1. Ni<sub>8</sub>MgCa<sub>3</sub> (#160): r²SCAN Ca-3d N(E<sub>F</sub>) per eV per Ca atom 0.23, Ni-3d N(E<sub>F</sub>) per eV per Ni atom 0.83
2. Fe4Ni15Ru (P4/mmm): r²SCAN Fe-3d N(E<sub>F</sub>) per eV per Fe atom 0.30, Ni-3d N(E<sub>F</sub>) per eV per Ni atom 0.66, Ru-4d N(E<sub>F</sub>) per eV per Ru atom 0.66
3. Ga<sub>2</sub>AgNb (#123): r²SCAN Nb-4d N(E<sub>F</sub>) per eV per Nb atom 0.57, Ag-4d N(E<sub>F</sub>) per eV per Ag atom 0.039, Ga-4s N(E<sub>F</sub>) per eV per Ga atom 0.032, Ga-4p N(E<sub>F</sub>) per eV per Ga atom 0.095
4. Ga<sub>3</sub>PdSr<sub>3</sub>Ge<sub>2</sub> (#189): r²SCAN Sr-4d N(E<sub>F</sub>) per eV per Sr atom 0.33, Pd-4d N(E<sub>F</sub>) per eV per Pd atom 0.21, Ga-4s N(E<sub>F</sub>) per eV per Ga atom 0.085, Ga-4p N(E<sub>F</sub>) per eV per Ga atom 0.45, Ge-4s N(E<sub>F</sub>) per eV per Ge atom 0.019, Ge-4p N(E<sub>F</sub>) per eV per Ge atom 0.41
5. InScNiTe<sub>3</sub> (#63): r2SCAN+rVV10 Ni-3d N(E<sub>F</sub>) per eV per Ni atom 0.98, Sc-3d N(E<sub>F</sub>) per eV per Sc atom 0.33, In-5s N(E<sub>F</sub>) per eV per In atom 0.19, In-5p N(E<sub>F</sub>) per eV per In atom 0.055, Te-5s N(E<sub>F</sub>) per eV per Te atom 0.009, Te-5p N(E<sub>F</sub>) per eV per Te atom 0.35
6. Ga<sub>3</sub>Zn<sub>2</sub>Mg<sub>2</sub> (#12): r²SCAN Zn-3d N(E<sub>F</sub>) per eV per Zn atom 0.009, Ga-4s N(E<sub>F</sub>) per eV per Ga atom 0.088, Ga-4p N(E<sub>F</sub>) per eV per Ga atom 0.37
7. In<sub>2</sub>Pt<sub>9</sub>La (#166): r²SCAN La-5d N(E<sub>F</sub>) per eV per La atom 0.18, La-4f N(E<sub>F</sub>) per eV per La atom 0.060, Pt-5d N(E<sub>F</sub>) per eV per Pt atom 0.48, In-5s N(E<sub>F</sub>) per eV per In atom 0.14, In-5p N(E<sub>F</sub>) per eV per In atom 0.15
8. YPuAs2 (R-3m): r²SCAN Y-4d N(E<sub>F</sub>) per eV per Y atom 0.079, Pu-6d N(E<sub>F</sub>) per eV per Pu atom 0.077, Pu-5f N(E<sub>F</sub>) per eV per Pu atom 0.092, As-4s N(E<sub>F</sub>) per eV per As atom 0.00, As-4p N(E<sub>F</sub>) per eV per As atom 0.046
9. Pd<sub>4</sub>Zr<sub>3</sub>Sb<sub>4</sub> (#6): r²SCAN Zr-4d N(E<sub>F</sub>) per eV per Zr atom 0.40, Pd-4d N(E<sub>F</sub>) per eV per Pd atom 0.096, Sb-5s N(E<sub>F</sub>) per eV per Sb atom 0.008, Sb-5p N(E<sub>F</sub>) per eV per Sb atom 0.10
10. Mo<sub>2</sub>N (#59): r²SCAN Mo-4d N(E<sub>F</sub>) per eV per Mo atom 0.45, N-2p N(E<sub>F</sub>) per eV per N atom 0.063
11. InPd<sub>8</sub>Y<sub>3</sub> (#160): r²SCAN Y-4d N(E<sub>F</sub>) per eV per Y atom 0.67, Pd-4d N(E<sub>F</sub>) per eV per Pd atom 0.34, In-5s N(E<sub>F</sub>) per eV per In atom 0.049, In-5p N(E<sub>F</sub>) per eV per In atom 0.88
12. ScCu<sub>2</sub>Se<sub>3</sub> (#12): r²SCAN Cu-3d N(E<sub>F</sub>) per eV per Cu atom 0.46, Sc-3d N(E<sub>F</sub>) per eV per Sc atom 0.21, Se-4p N(E<sub>F</sub>) per eV per Se atom 0.58